Simulation summary

Formula, Symmetry, Case, Functional, Remark, Result
ordered PbZr0.5Ti0.5O3, "R3m, rhombohedral", Au in an interstitial position (Au_i), r2SCAN with HSE06 band edges, a lower state may be missing; a further charge may be stable, "maximum stable charge state, q_max 5 e; lowest stable charge state -1 e"
amorphous In-Zn oxide (In:Zn = 1:1), -, "O atom (bonded to 3 In and 1 Zn; 2.88 Å from the defect) at interstitial H (charge +1; as a hydroxyl; nearest metals In at 2.6 Å, Zn at 2.6 Å, In at 2.6 Å, In at 2.7 Å and In at 3.2 Å)", HSE06 on r2SCAN geometries, such values missed their lab check; a learned potential made the glass, C_Q (e²qQ/h) of ¹⁷O -2.90 MHz
elementary step *ZnF → *Zn + *F on Pt(111), -, -, RPBE//rev-vdW-DF2, -, activation barrier relative to the adsorbed reactant 1.47 eV
m-HfO2, -, "Al–Zr defect pair (Al_Hf–Zr_Hf), charge state 0, total spin 1/2, approximate point group C1", PBEsol on HSE06 geometries, "a lower, rearranged state exists", total net spin on aluminum atoms -0.01 electrons; total net spin on hafnium atoms -0.03 electrons; total net spin on oxygen atoms 1.04 electrons; total net spin on zirconium atoms 0.00 electrons
amorphous oxide with a metal composition of In:Ga:Zn = 1:3:6, -, "O atom (neighbours Ga at 1.86 Å (which has 4 O), Zn at 1.97 Å (5 O), Zn at 2.03 Å (4 O), Zn at 2.07 Å (4 O)), sample 6, generated by quenching, no defect introduced, smeared by 1 eV, energy axis anchored to the peak position measured for ZnO", LAK with a full core hole on r2SCAN geometries, not checked against measurements; a learned potential made the glass, O K-edge XAS cross section at the maximum of the sole peak 1.22 Mb
adsorbed CH3O on the Si-terminated (10-12) surface of NbSi2 at a preadsorbed Si coverage of 15.6 atoms nm⁻², -, 1.53 nm² surface supercell, rev-vdW-DF2, the surface itself rearranges; the layer rearranges into a lower form than its reference; an adsorbed state may be short-lived; the layer has a lower arrangement that the search missed; the layer is metastable, shortest O–Si bond length between adsorbate and surface 1.66 Å; internal C-H bond length of the adsorbate 1.10 Å; internal C-O bond length of the adsorbate 1.43 Å
α-cristobalite SiO2(101) with 4.9 single silanols per nm², -, "V atom (in Cl3HOV; bonded to O and 3 Cl, and to O of the surface) of the adsorbed product of the step O-H* + VOCl3 → O-VCl3(OH)*, coverage 0.61 per nm²", PBEsol ΔSCF on r2SCAN+rVV10 geometries, "not checked against measurements; the product may have lower forms; less sure, as electrons probably drifted into a level that the hole pulls down; less sure for a transition metal in a compound", V 2p3/2 core-electron binding energy shift (ΔCEBE) from V attached to O and 3 Cl in gaseous VOCl3 -0.63 eV
H/Mo(110) at a coverage of 7.2 atoms/nm², -, "recoil ejection of Mo from the surface, Mo kicked along the outward surface normal with 8.211 eV, bonded by 10 Mo-Mo and 2 Mo-H bonds, 1.11 Å beneath the topmost atom, 0.84 nm² supercell, T = 0 K, single trajectory", r2SCAN molecular dynamics, -, spin moment inside the atomic spheres of the molybdenum at 139.39 fs 4.45 Bohr magnetons; spin moment inside the atomic spheres of the molybdenum at 178.99 fs 4.52 Bohr magnetons
AP-stacked bilayer MgI2 along the sliding path from AbC AcB to AbC BaC, -, "site letters run upward through the stack, cations lowercase and anions uppercase", rev-vdW-DF2, not checked against measurements, "lattice constant set equal to that of the freestanding monolayer 4.154 Å; change in the electrostatic potential jump, upper minus lower vacuum -16.3 mV; switchable out-of-plane polarization P_2D (half the absolute change in dipole per area) 0.072 pC/m; monolayer (1L) 2D stiffness C11 31.8 N/m; monolayer (1L) 2D stiffness C12 8.2 N/m"
a-Ga-Zn-O (cation ratio Ga:Zn = 1:5), -, "O atom (bonded to 4 Zn; 3.84 Å from the defect) at an O vacancy (charge +2; the missing O was bonded to 4 Zn; nearest metals Zn at 2.3 Å, Zn at 2.4 Å, Zn at 2.6 Å, Zn at 3.3 Å and Zn at 3.4 Å)", LAK on r2SCAN geometries, such values missed their lab check; a learned potential made the glass, C_Q (e²qQ/h) of ¹⁷O -1.58 MHz
reactant complex of the gas-phase protolysis Cu(P(CH3)3)Cp + HCOOH → Cu(P(CH3)3)(HCOO) + CpH, -, singlet state, ωB97X-D3(BJ), -, d(H–C) for the bond formed by the reaction 2.53 Å; Mayer bond order for the hydrogen–carbon bond established in the course of the reaction 0.05
galena (PbS), "Fm-3m, cubic", "F in an interstitial position (F_i), each chemical potential set to the energy per atom of the pure element", rev-vdW-DF2 with HSE06 band edges, a lower state may be missing; not checked against measurements, ΔH_f (E_F = E_VBM + E_g/2) -2.54 eV; favoured charge state with the Fermi energy at the middle of the band gap -1 e
4H-CSi, "P6_3mc, hexagonal", "Al–C defect pair (Al_Si–C_Si), 4H polytype, charge 0, spin 1/2, on the quasi-cubic site of Si and the quasi-cubic site of Si, about C1 symmetry, nucleus: Si with 4 C at 1.87 to 1.94 Å, 1.94 Å from the atom with the most spin", r2SCAN on HSE06 geometries, the isotropic part lacks core polarization, isotropic hyperfine interaction with the ²⁹Si nucleus 24.6 MHz; ²⁹Si dipolar hyperfine coupling T (A∥ = a_iso + 2T) -1.88 MHz
glassy La2O3, -, "reaction La-O + HBr → La-Br + H-O of one molecule with one La-O bond, at a typical 2.48 Å La–O bond (attacked La with CN = 7 to O, leaving O bound to 4 La, angles 93°, 98° and 103° to the bond), final state", r2SCAN+rVV10, a learned potential made the glass; other bonds change too; the molecule falls apart with no barrier; the attacked bond doesn't fully break, attacked-La Bader charge 2.03 e; atoms-in-molecules (AIM) net charge of the leaving oxygen -1.32 e; Bader effective charge of the Br atom originating from the molecule -0.72 e; Bader effective charge of the H atom that undergoes transfer 0.56 e
C, Fd-3m, "O on C's site, net spin 1 μB at charge -1 and 0 μB at charge -2", hybrid DFT (HSE06), "such barriers missed their lab check, and real ones can be far lower", "classical barrier for electron capture at charge state -1 (configuration-coordinate diagram) 0.00 eV; Marcus-theory energy barrier to electron capture, initial charge -1 0.00 eV"
"Ru(0001), with a quarter layer of O in hcp hollows (2×2)", -, "band of the antisymmetric N-C stretch of CH3 bonded to N (mixed with the rock of CH3 bonded to N; the higher in wavenumber of 2 such; 2 modes per cell) at the reacting site after the step Hf(NMe2)4 → Hf(NMe2)3* + NMe2*, 1.0 nm² cell", rev-vdW-DF2, not checked against measurements; the product may have lower forms, "integrated IR absorption intensity per cell, polarised along the surface normal 5.8 km/mol"
corundum (Al2O3), -, "C–Y defect pair (C_Al–Y_Al), charge 0, spin 1/2, about C1 symmetry, nucleus: C with 3 O at 1.38 to 1.39 Å, part of the defect and with the most spin", hybrid DFT (HSE06), -, "carbon-13 contact hyperfine coupling 395 MHz; dipolar part of the ¹³C hyperfine interaction, (A∥ − A_iso)/2 78.4 MHz; integrated spin magnetization in the atom's Voronoi volume 0.662 electrons; s-projected spin magnetization within the atom's PAW sphere 0.064 electrons; spin-up minus spin-down p occupation in the atom's PAW sphere 0.388 electrons"
TS for the homogeneous vapor-phase exchange of ligands that converts MoO2Br2 and SiCl(CH3)3 into MoO2BrCl and SiBr(CH3)3, -, S = 0 pathway, ωB97X-D3(BJ), -, interatomic distance R(Si-Br) of the incipient bond 2.67 Å; MBO of the forming Si–Br bond 0.46
dissociative attachment of an electron to an isolated ZnCl(OAc) molecule to give atomic chlorine and the rearranged anion Zn(OAc)⁻, -, -, CCSD(T)//ωB97X-D3(BJ), not checked against measurements, 0 K thermochemical limit for the reaction 2.75 eV
Ti(CH3)2Cp2 adsorbed on Si/Ti-terminated Ti5Si3(0001), -, -, rev-vdW-DF2, this method missed its lab check on binding energies; the program warned about an electronic state, Gibbs adsorption energy within the harmonic approximation at 200 °C and 10 Pa -0.45 eV; Gibbs adsorption energy within the harmonic approximation at 300 °C and 10 Pa -0.17 eV; Gibbs adsorption energy within the harmonic approximation at 400 °C and 10 Pa 0.12 eV
"bare (100) surface of Si0.5Ge0.5, p(2×2) reconstructed with tilted dimers", -, "etch step (*Ge)2(*SiF)GeF → (*Ge)2GeF2 + *Si (F moving from its neighbour; once the site has reacted with 1 F2), 1.22 nm² supercell", rev-vdW-DF2//r2SCAN+rVV10, not checked against measurements; one random arrangement of the alloy, "reaction energy 2.13 eV; reaction energy (to the product, at the best site found) 2.11 eV"
"ZnO:La (P6_3mc, N_La = 5.9×10²⁰ cm⁻³, substitutional on 1.39% of the Zn sublattice)", -, "periodic dopants in the neutral charge state, lattice vectors of the r2SCAN-relaxed undoped host, spin-orbit effects omitted", TASK on r2SCAN geometries, not checked against measurements, "zone-folding-corrected Fermi velocity ratio v_F(doped)/v_F(undoped band) 0.99; Bloch spectral weight of the unfolded band at the Fermi level E_F 97 %; lanthanum admixture in the band at the Fermi energy 0.7 %; site-projected band weight at the Fermi surface (replaced atom, before doping) 0.7 %"
gas-phase reaction Hf(N(CH3)2)4 + Si(NH2)4 → Hf(N(CH3)2)3(NH2) + Si(NH2)3(N(CH3)2), -, second reactant: a molecular model of an amino group; surface modeled: silicon nitride, PW6B95-D3(BJ)//ωB97X-D3(BJ), not checked against measurements, 298 K reaction enthalpy 7.8 kJ/mol
Ta, Im-3m, Y on Ta's site, DFT-PBEsol, this method missed its lab check, relaxation volume 7.6 Å^3; strain derivative of the formation energy under tensile biaxial strain in the (110) plane -94 meV/%; formation energy change per unit tensile strain under [100] uniaxial stress -26 meV/%